DFT results

## orthorhombic Hf$_2$VSi$_2$Ge (Cmmm, no. 65)
optB88-vdW results
D(E) averaged from about 0.2 eV below to about 0.2 eV above E$_F$: 0.670 states/eV per atom

## tetragonal PtZn$_8$ (I4/mmm, no. 139), on the lattice of PtPd8
SOGGA11 results
D(E) averaged from about 0.2 eV below to about 0.2 eV above E$_F$: 0.302 states/eV per atom